Simulation summary

crystal & symmetry & system & method & remark & calculated energy gap [eV] & measured \\
\hline
(100)-oriented orthorhombic Cd2HgS2Te surface & #44 & 12.9 Å film & MGGAC & - & 1.98 & - \\
tetragonal Ti2TaIr & #123 & - & PBEsol+DMFT & - & 0.00 & - \\
rhombohedral Ta2CSb2 & #166 & - & HSE06+D3(BJ) & - & 0.00 & - \\
Ti2WRh & - & film, in (110) orientation,, about 9 Å thick, with Zr for the outermost Ti & DFT (PBEsol) & - & 0.00 & - \\
orthorhombic ordered InP0.5As0.5 & #26 & - & optB86b-vdW & doubtful: the gap is so narrow that the bands may be crossed or inverted & 0.07 & - \\
(10-10)-oriented hexagonal MgCdZnSe3 surface & #186 & 10.8 Å film & DFT (r2SCAN) & - & 2.06 & - \\
(110)-oriented tetragonal HfAg4Zn5 surface & #123 & 8.7 Å film & hybrid DFT (HSE06) & - & 0.00 & - \\
ZrVCu2Ga4 & P4mm & - & DFT (LDA) & - & 0.00 & - \\
Hg3Zn2Te5 & Imm2 & (100) surface, 4.5 Å film & DFT (r2SCAN) & - & 1.88 & - \\
(100)-oriented tetragonal ordered W0.75Mo0.25 surface & #139 & 11.1 Å film & hybrid DFT (HSE06) & - & 0.00 & - \\
Sc2Hf3Co2 & P-1 & - & hybrid DFT (HSE06) & - & 0.00 & - \\
triclinic W2RuSe4 & #2 & - & hybrid DFT (HSE06) & - & 1.09 & - \\
Ca3MgIn & Cmcm & (001) surface, 10.9 Å film & hybrid DFT (HSE06) & - & 0.00 & - \\
(100)-oriented orthorhombic GaAl2As3 surface & #31 & 4.0 Å film & HISS & - & 2.78 & - \\
monoclinic ZnCdTaN3 & #12 & - & DD-r2SCANH & - & 2.21 & - \\
(11-20)-oriented monoclinic BeZnS2 surface & #8 & 7.2 Å film & HSEsol & - & 4.15 & - \\
(010)-oriented monoclinic Y2CoSi2 surface & #12 & 4.1 Å film & hybrid DFT (HSE06) & - & 0.00 & - \\
(001)-oriented orthorhombic BaIrAs2 surface & #63 & 9.0 Å film & HSEsol & - & 0.00 & - \\
orthorhombic Al3B2P5 & #44 & - & HSE12 & - & 1.54 & - \\
orthorhombic ordered Cd0.75Hg0.25As2 & #21 & - & WC & - & 0.00 & - \\
triclinic ordered LaTe0.25Se0.5S1.25 & #1 & - & GAM & - & 0.88 & - \\
tetragonal ordered Cd0.2Hg0.8S0.4Se0.6 & #119 & - & hybrid DFT (HSE06) & - & 0.25 & - \\
Ga2AsSb & P21 & (100) surface, 11.4 Å film & hybrid DFT (HSE06) & - & 0.00 & bulk GaAs0.5Sb0.5 (alloy, F-43m): band gap = 0.81 eV \\
(11-20)-oriented hexagonal InAu2Sb surface & #187 & 8.6 Å film & DFT (PBEsol) & - & 0.00 & - \\